Formula & System & Theory & Wiberg bond order from Mo to the ligand's O on N & Wiberg bond order from Mo to the ligand's carbonyl O & Lowest Wiberg bond order from Mo to oxo & Highest Wiberg bond order from Mo to oxo & Wiberg bond order from Mo to hydroxide & Wiberg bond order from Mo to water \\
\hline
[MoO$_{2}$(C$_{2}$H$_{4}$NO$_{2}$)(OH)(H$_{2}$O)] in aqueous solution & distorted octahedral, singlet, ligand bound by 1 O on N and 1 carbonyl O, protonated at amide N; ligand, in any protonation state: acetohydroxamate & ωB97M-V/SMD//B3LYP-D4 with no outer waters & 0.55 & 0.30 & 1.71 & 1.72 & 0.78 & 0.14 \\